Computed values

compound; system; functional; remark; result
amorphous Si3N4 with 4.3 NH2 and 4.3 NH per nm²; "Mo(CO)6 adsorbed on a full inhibitor layer of 2,2,6,6-tetramethyl-3,5-heptanedione (enol) (bound by Hthd + NH2* → C11H19O2* + NH3; 1.7 per nm²), 1.16 nm² cell"; r2SCAN+rVV10; "not checked against measurements; one patch of a glass that a learned potential made; the slab has a lower form"; adsorption energy of the intact molecule, negative when bound -0.43 eV
bare Ru(0001); "Cl atom (bonded to Ta, and to Ru of the surface; one of 2 alike) of intact adsorbed TaCl5, coverage 0.99 per nm²"; RPBE ΔSCF on r2SCAN+rVV10 geometries; not checked against measurements; core-level shift (CLS) of Cl 2p3/2, after addition of the surface's pre-adsorption work function, with respect to Cl bonded to Ta and 2.32 Å from its heavy neighbour in the free TaCl5 molecule -1.52 eV
amorphous In-Ga-Zn oxide (In:Ga:Zn = 1:1:2); "O atom (bonded to 3 In; to 4 In without the defect; 3.79 Å from the defect) at an O vacancy (charge +2; the missing O was bonded to 2 In and 2 Zn; nearest metals Zn at 2.0 Å, In at 2.4 Å, In at 2.4 Å, Zn at 3.0 Å and Ga at 3.4 Å)"; LAK on r2SCAN geometries; "such values missed their lab check; a learned potential made the glass; includes a lasting rearrangement of the glass"; oxygen-17 quadrupolar coupling C_Q 4.24 MHz
clean a-Al2O3 surface; "reaction [C4H12NSi]* + Hf(NMe2)4 → NMe2* + [C4H12NSi]Hf(NMe2)3* (Hf(NMe2)4 = tetrakis(dimethylamido)hafnium) at a full inhibitor layer of (dimethylamino)trimethylsilane (bound by SiMe3(NMe2) → SiC4H12N* + CH3*; 0.9 per nm²), slab cell with a surface area of 1.11 nm²"; HSE06-D3(BJ)//r2SCAN+rVV10; "not checked against measurements; a higher saddle may lie on the way; an unconfirmed saddle; one patch of a glass that a learned potential made"; "E_TS relative to the separated reactants -0.08 eV; activation barrier relative to the adsorbed state 1.22 eV"
Y+V co-substituted ZrO2 with the tetragonal P42/nmc structure (cation-site fractions: 3.12% Y, 3.12% V); zero pressure, one Zr30YVO64 SQS; PBEsol; not checked against measurements; mean high-frequency relative permittivity 5.61
clean Si(100)-p(2×2) with buckled dimers; band of the Mo-O stretch of O bonded to Mo (one mode per cell) at the reacting site after the step MoO2Cl2 → MoO2Cl* + Cl*, A_cell = 1.2 nm²; rev-vdW-DF2; the product may have lower forms; d_avg of the bonds involved in the stretching mode 1.678 Å
GeHCl + F channel of gas-phase GeHFCl dissociation; -; PBE0-D3(BJ)//ωB97X-D3(BJ); not checked against measurements; BDE at 0 K 3.80 eV
gas-phase cleavage of the parent ion TaCl2I⁺ into the fragment ion TaCl2⁺ and atomic I; -; ωB97M-V//ωB97X-D3(BJ); "not checked against measurements; includes a large, rough spin-orbit shift"; dissociation energy at 0 K 3.57 eV
borosilicate glass (BSG) with 4 B atoms per 15 Si atoms (Si30B8O72 cell); reaction B-O + NH3 → B-NH2 + H-O of one molecule with one B-O bond, one representative bond, r = 1.36 Å, attacked atom B (neighbors O ×3), leaving atom O (neighbors B ×1, Si ×1, bond angle 145°); r2SCAN+rVV10; "this method missed its lab check on reaction energies; the glass is a bond-switching model"; overall reaction energy from the free gas molecule and guest-free glass to the product (negative if downhill) 0.27 eV
Hf0.5Zr0.5O2 (polar orthorhombic Pca2₁) doped with Sb on 18.8% of the cation sublattice and charge-balanced by vacancies on 4.69% of O sites; zero external stress, one Hf13Zr13Sb6O61 SQS supercell, one domain, index 1 for the long axis and 3 for the polar axis, pointing along P relative to fluorite; r2SCAN+rVV10; not checked against measurements; "elastic stiffness constant C11 283 GPa; elastic stiffness constant C22 301 GPa; elastic stiffness constant C33 310 GPa; elastic stiffness constant C23 111 GPa; elastic stiffness constant C13 85 GPa; elastic stiffness constant C12 110 GPa"
Mn(CO) + Cl channel of gas-phase MnCl(CO) dissociation; -; CCSD(T)//ωB97X-D3(BJ); "not checked against measurements; spin-contaminated; a ligand is only loosely held, with no true bond"; BDE at 0 K 3.83 eV
gas-phase reaction [Zn(OSiMe3)2]2 → 2 Zn(OSiMe3)2; -; a collision-limit estimate on ωB97M-V//PBE0-D3(BJ); not checked against measurements; "log₁₀ of the upper-bound high-pressure-limit rate coefficient in s⁻¹ at 200 °C 3.4; log₁₀ of the upper-bound high-pressure-limit rate coefficient in s⁻¹ at 300 °C 6.7; log₁₀ of the upper-bound high-pressure-limit rate coefficient in s⁻¹ at 400 °C 9.0"